DFT results

La$_2$Ir$_2$In (P4/mbm, #127) by DFT-r2SCAN → bulk modulus B$_0$ 88 GPa
KBa$_7$V$_4$O$_{16}$TeI (Cm, #8) by DFT-r2SCAN → bulk modulus B$_0$ 33 GPa
Y$_3$N$_2$ (R$\bar{3}$m, #166) by r2SCAN+rVV10 → bulk modulus B$_0$ 103 GPa
AgNb2Se4 (Cmcm) by DFT-r2SCAN → bulk modulus B$_0$ 62 GPa
CaBeGe (P4/nmm, #129) by DFT-r2SCAN → bulk modulus B$_0$ 61 GPa
Al$_{13}$O$_{20}$ (C2/m, #12) by DFT-r2SCAN → bulk modulus B$_0$ 194 GPa
LiV$_3$N$_4$ (P6$_3$/mmc, #194) by DFT-r2SCAN → bulk modulus B$_0$ 224 GPa
RbY$_2$Sc$_2$Hf$_2$B$_{10}$O$_2$ (P$\bar{6}$m2, #187) by DFT-r2SCAN → bulk modulus B$_0$ 172 GPa
(H$_3$O)Cd(HCl)Cl$_2$F (C2/m, #12) by r2SCAN+rVV10 → bulk modulus B$_0$ 19 GPa
HfTiWC$_3$ (Imm2, #44) by DFT-r2SCAN → bulk modulus B$_0$ 298 GPa
BaLaSiO$_3$N (P2$_1$2$_1$2$_1$, #19) by DFT-r2SCAN → bulk modulus B$_0$ 111 GPa
NaGaSe$_2$ (I4/mcm, #140) by r2SCAN+rVV10 → bulk modulus B$_0$ 34 GPa
K3TeF (Pm-3m) by r2SCAN+rVV10 → bulk modulus B$_0$ 25 GPa
ZnInF$_3$ (Pm$\bar{3}$m, #221) by r2SCAN+rVV10 → bulk modulus B$_0$ 90 GPa
Y$_6$NiCuGe$_4$ (P2/c, #13) by DFT-r2SCAN → bulk modulus B$_0$ 81 GPa
ordered Cs$_{0.5}$Rb$_{0.5}$SnP (P3m1, #156) by DFT-r2SCAN → bulk modulus B$_0$ 30 GPa
Ba$_3$MgGe$_2$O$_8$ (P$\bar{3}$, #147) by DFT-r2SCAN → bulk modulus B$_0$ 91 GPa
RbYHf$_2$O$_6$ (P$\bar{3}$1m, #162) by r2SCAN+rVV10 → bulk modulus B$_0$ 53 GPa
B$_{10}$O$_9$N$_4$ (P$\bar{6}$, #174) by DFT-r2SCAN → bulk modulus B$_0$ 49 GPa
CaAl$_{12}$Si$_4$O$_{27}$ (P$\bar{3}$, #147) by r2SCAN+rVV10 → bulk modulus B$_0$ 228 GPa
SrY$_2$Al$_2$Ge$_2$Te$_3$ (Cm, #8) by r2SCAN+rVV10 → bulk modulus B$_0$ 50 GPa
CaLaFeTaO$_6$ (Pc, #7) by r2SCAN+U → bulk modulus B$_0$ 157 GPa
Au$_2$Al$_3$Pb (P$\bar{3}$m1, #164) by DFT-PBEsol → bulk modulus B$_0$ 74 GPa
NaLiO (P6$_3$/mmc, #194) by DFT-r2SCAN → bulk modulus B$_0$ 64 GPa